Calculations on orthorhombic MgPt4Ni2Pd2 in Imm2 with LDA yield a D(E) averaged from about 0.4 eV below to about 0.4 eV above E_F of 1.333 states/eV per atom, a spin polarization P close to the Fermi level of -2.10 % and a maximum site-projected spin moment of 0.049 μB.

Calculations on orthorhombic Ni10Si2Se3S in Amm2 with rev-vdW-DF2 yield a volume of 13.8 A^3/atom.

Calculations on a (001)-oriented surface of tetragonal ordered Zr0.8Ti0.2C in I4/mmm (11.5 Å thick layer) with HSE06 yield a D(E) averaged from about 0.2 eV below to about 0.2 eV above E_F of 0.114 states/eV per atom.

Calculations on trigonal Ca2MgO3 in P-3m1 with HSE06 yield a cell parameter a of 3.258 angstrom, a unit-cell parameter c of 7.996 angstrom, a ρ_calc of 3.444 g/cc, an average nearest-neighbor distance of 2.284 angstrom and a smallest interatomic separation of 2.217 angstrom.

Calculations on a (100)-oriented surface of orthorhombic Pb3Sn2SeTe4 in Imm2 (4.5 Å thick layer) with HSE06 yield a calculated minimum vertical band gap of 1.410 eV.

Calculations on Mg2ZnNiO4 in Cmmm with OFR2 (remark: not the ground state) yield a maximum site-projected spin moment of 1.555 μB and an excess enthalpy over a mechanical mixture of Cmmm Mg3NiO4 and Cmmm Zn3NiO4 of -7.319 meV atom⁻¹.

With r2SCAN+D4, we obtain for a (0001)-oriented surface of trigonal Cs2ThI6 in P-3m1 (6.8 Å thick layer) a specific surface energy of 0.08 J/m2.

Calculations on the (110) surface of Ta6Ru5Rh in C2/m (8.1 Å film) with r2SCAN yield a specific surface energy of 3.17 J/m2.

With G0W0+BSE, we obtain for an ultrathin sheet of hexagonal SbSeCl in P6_3mc (1 monolayer) an exciton binding energy (lowest direct state) of 0.655 eV and an energy of the lowest optically active exciton of 2.733 eV.

With PBEsol, we obtain for the point defect Co_{Gd} (q = 0) in tetragonal GdCo2Si2 in I4/mmm (40-atom host supercell, chemical potentials taken from the elemental phases) a defect formation energy of 4.13 eV.

Calculations on the point defect La_{Y} in tetragonal Mg2YPd3 in P4/mmm (1 of 4 replaced) with r2SCAN+D3(BJ)-ATM+SOC yield a substitutional energy of 0.63 eV.

With r2SCAN+SOC, we obtain for the point defect He_{i} (q = 0) in hexagonal Hf4SiN3 in P6_3/mmc (64-atom host supercell, chemical potentials taken from the elemental phases) (remark: doubtful: it includes the strain energy of another functional's geometry) a defect formation energy of 2.99 eV.